First-principles data

Within rev-vdW-DF2, C49-TiSi₂ is found to have a calculated electronic band gap of 0.00 eV. In the lab, it shows a band gap of 0 eV (C49, metallic, no gap). Sn incorporated on the Sb sublattice (SnSb) (site 2 of 2) in a sheet of ordered BiSbSe₀.₅S₀.₅Te₂ (substituted fraction x = 1/4) was studied in PBE, where its length of lattice vector a equals 4.268 Å, its unit-cell edge length b equals 7.390 Å, its thickness excluding van der Waals radii equals 7.412 Å, its doped-site bond distance d_avg, averaged over the 6 nearest neighbours equals 3.101 Å and its areal strain based on area per atom equals -0.092 %. Within PBEsol, the (010) surface of SrSO3 (P21/m) (13.1 Å film) is found to have a mean distance to the closest neighbouring atom of 1.739 Å, a geometric slab thickness excluding atomic radii of 12.71 Å and a minimum distance between any two atoms of 1.516 Å. Within PBEsol, rock-salt YBi (Fm3̄m, #225) is found to have an average volume per atom of 30.3 Å³ per atom. Ni4 Pt1 Ru1 Si6 (I4̄2m, #121) was studied in LDA, where its density ρ equals 7.372 g/cm3, its mean distance to the closest neighbouring atom equals 2.306 Å, its length of lattice vector a equals 5.298 Å, its c-axis lattice parameter equals 11.23 Å, its avg. distance from Pt to its 10 NNs equals 2.603 Å and its avg. distance from Ru to its 10 NNs equals 2.589 Å. ordered CdS₀.₂₅Se₀.₂₅Te₀.₅(0 1 0) surface (Cm, #8) (8.8 Å thick film) was studied in PBEsol, where its surface energy σ equals 0.26 J m⁻². Sn incorporated on the Si sublattice (SnSi) in tetragonal WSi₂ (I4/mmm, #139) (5.56% Sn doping, +2% biaxial strain in the (001) plane) was studied in PBE, where its mean density of states in a window of roughly ±0.4 eV centred on E_F equals 0.148 states/eV per atom. Neutral antisite Sb on the Bi sublattice (SbBi) in Bi3 Sb5 (R3m, #160) (simulation box of 32 atoms) was studied in PBE, where its average outward displacement of the defect's nearest neighbors equals -0.071 Å and its largest displacement magnitude among host-lattice atoms equals 0.071 Å. Al substituting for Si (site 2 of 3) in Ge3Si3C2 (P3m1) (1 in 12) was studied in LDA (remark: doubtful: it includes the strain energy of another functional's geometry), where its substitution energy equals -1.47 eV. ordered Ga₀.₆Al₀.₄As₀.₈P₀.₂ (Cm, #8) was studied in PBE+D3(BJ), where its harmonic mean of the directional hole effective masses equals 0.172 m_0 and its ΔH_mix relative to Ga₃Al₂P₅ (Cm) and Ga₃Al₂As₅ (Cm) equals 5.422 meV per atom. Within r2SCAN, the (010) surface of Sn2PbSi (P21/m) (8.9 Å film) is found to have a surface energy σ of 0.69 J m⁻². Within PBE, a cobalt dopant on a sodium site in rock-salt NaF (substitution level 1/16) is found to have a net μ_spin per cell of 2.031 μ_B and a largest local spin magnetic moment μ_spin of 1.847 μ_B. Neutral interstitial H (Hᵢ) in face-centered cubic K (simulation box of 27 atoms) was studied in PBE+D3(BJ), where its mean density of states in a window of roughly ±0.4 eV centred on E_F equals 0.717 states/eV per atom. The (100) surface of InGaAlSb3 (Imm2) (8.9 Å film) was studied in PET-MAD-S 1.6+D3(BJ) (machine-learned potential), where its surface energy σ equals 0.66 J m⁻². Within PET-OMat-S (machine-learned potential), ordered Cd₀.₅Hg₀.₅Se₀.₂₅Te₀.₇₅ (P3m1, #156) is found to have an average volume per atom of 35.1 Å³ per atom. Within PBE+D3(BJ), an isolated sheet of Cu1 Se1 (P4/nmm, #129) (layer count 1) is found to have a cleaving energy of 0.78 J m⁻².